Calculated properties

| formula | system | functional | Ge(center)–Br(ligand) distance [angstrom] | angle Br-Ge-Br [deg] |
|---|---|---|---|---|
| gaseous GeBr3⁺ | singlet, cation of: tribromogermyl radical | ωB97X-D3(BJ) | 2.189 | 120 |